First-principles data

We ran harmonic transition-state theory on rev-vdW-DF2 on Cl transfer to the surface (SiCl4* → SiCl3* + Cl*) on the Si-terminated C54-TiSi2(111) slab with a preadsorbed Si adlayer of 8.8 atoms nm⁻² (A = 1.36 nm²) (remark: this method missed its lab check on clean surfaces' barriers; DFT didn't follow the whole path) and found that its log10 of the forward rate constant in s⁻¹ (200 °C) is 5.6, its log10 of the forward rate constant in s⁻¹ (300 °C) is 6.7, its log10 of the forward rate constant in s⁻¹ (400 °C) is 7.5, its log10 of the backward rate constant in s⁻¹ (300 °C, per site at unit coverages) is 1.2 and its log10 of the reaction probability per collision from the gas (300 °C) is -6.0.